First-principles data

| crystal | system | theory | remark | result |
|---|---|---|---|---|
| wz-AlN:Mg,Ti with 16.7% Mg and 16.7% Ti as percentages of all cation sites | (0001) film at +2% biaxial strain, one quasi-random Al32Mg8Ti8N48 cell, single domain | LDA | the same calculation in r2SCAN+rVV10 missed its lab check | d33,f along the film normal 17.87 pm/V |
| w-AlN:Sc with Sc at 25% of cation sites | (0001) film at -2% biaxial strain, one quasi-random Al36Sc12N48 cell, single domain | r2SCAN+rVV10 | not checked against measurements | d33,f along the film normal 5.49 pm/V |
| w-Al0.67Sc0.33N:Y with Y at 8.33% of cation sites | (0001) film at -3% biaxial strain, one quasi-random Al28Sc16Y4N48 cell, single domain | LDA | the same calculation in r2SCAN+rVV10 missed its lab check | d33,f along the film normal 8.18 pm/V |
| w-Al0.75Sc0.25N:La with La at 8.33% of cation sites | (0001) film at 0% biaxial strain, one quasi-random Al32Sc12La4N48 cell, single domain | LDA | the same calculation in r2SCAN+rVV10 missed its lab check | d33,f along the film normal 11.50 pm/V |
| polar orthorhombic (Pca21) Hf0.5Zr0.5O2 with Al on 6.25% of the cation sites, Y on 6.25% of the cation sites and compensating vacancies on 3.12% of the O sites | stress-free, one quasi-random Hf14Zr14Al2Y2O62 cell, single domain, axis 1 the long one and 3 along the polarization as counted from fluorite | r2SCAN+rVV10 | not checked against measurements | substrate-clamped piezoelectric response d33,f along c -5.42 pm/V |
| polar orthorhombic (Pca21) Hf0.5Zr0.5O2 with Y on 12.5% of the cation sites and compensating vacancies on 3.12% of the O sites | (111) film at -2% biaxial strain, one quasi-random Hf14Zr14Y4O62 cell, single domain, axis 1 the long one and 3 along the polarization as counted from fluorite | GGA-PBEsol | not checked against measurements | d33,f along the film normal -2.35 pm/V |
| polar Pca2₁ phase of ZrO2 with 18.8 cat.% Sn | stress-free, one quasi-random Zr26Sn6O64 cell, single domain, axis 1 the long one and 3 along the polarization as counted from fluorite | r²SCAN | not checked against measurements | substrate-clamped piezoelectric response d33,f along c -7.14 pm/V |
| Pca2₁ Hf0.5Zr0.5O2 with 3.12% Ca on cation sites, compensated by vacancies on 1.56% of O sites | (001) film at -1% biaxial strain, one quasi-random Zr16Hf15CaO63 cell, single domain, axis 1 the long one and 3 along the polarization as counted from fluorite | r2SCAN+rVV10 | not checked against measurements | d33,f along the film normal -2.75 pm/V |
| wz-AlN:Mg,Si with 8.33% Mg and 8.33% Si as percentages of all cation sites | (0001) film at -2% biaxial strain, one quasi-random Al40Mg4Si4N48 cell, single domain | r2SCAN+rVV10 | this method missed its lab check | d33,f along the film normal 2.72 pm/V |
| polar Pca2₁ phase of HfO2 with 6.25 cat.% Ti | (111) film at 0% biaxial strain, one quasi-random Hf30Ti2O64 cell, single domain, axis 1 the long one and 3 along the polarization as counted from fluorite | GGA-PBEsol | not checked against measurements | d33,f along the film normal -1.27 pm/V |
| polar Pca2₁ phase of ZrO2 with 6.25 cat.% Ge | (001) film at -2% biaxial strain, one quasi-random Zr30Ge2O64 cell, single domain, axis 1 the long one and 3 along the polarization as counted from fluorite | r²SCAN | not checked against measurements | d33,f along the film normal -2.75 pm/V |
| Pca2₁ ZrO2 with 3.12% Zn on cation sites, compensated by vacancies on 1.56% of O sites | (111) film at +2% biaxial strain, one quasi-random Zr31ZnO63 cell, single domain, axis 1 the long one and 3 along the polarization as counted from fluorite | r2SCAN+rVV10 | not checked against measurements | d33,f along the film normal 1.01 pm/V |
| w-AlN:Gd with Gd at 8.33% of cation sites | (0001) film at -3% biaxial strain, one quasi-random Al44Gd4N48 cell, single domain | LDA | the same calculation in r2SCAN+rVV10 missed its lab check | d33,f along the film normal 2.93 pm/V |
| w-GaN:B with B at 8.33% of cation sites | (0001) film at -3% biaxial strain, one quasi-random Ga44B4N48 cell, single domain | r²SCAN | the same calculation in r2SCAN+rVV10 missed its lab check; functionals disagree widely | d33,f along the film normal -0.18 pm/V |
| polar Pca2₁ phase of HfO2 with 6.25 cat.% Ce | (001) film at +2% biaxial strain, one quasi-random Hf30Ce2O64 cell, single domain, axis 1 the long one and 3 along the polarization as counted from fluorite | GGA-PBEsol | not checked against measurements | d33,f along the film normal -6.00 pm/V |
| Pca2₁ HfO2 with 3.12% Sr on cation sites, compensated by vacancies on 1.56% of O sites | (001) film at +2% biaxial strain, one quasi-random Hf31SrO63 cell, single domain, axis 1 the long one and 3 along the polarization as counted from fluorite | r2SCAN+rVV10 | not checked against measurements | d33,f along the film normal -5.92 pm/V |